Computed values

Q: What does MS2 give for PtTi3 [Pm-3n, no. 223]?
A: The ΔHf is -0.64 eV atom⁻¹.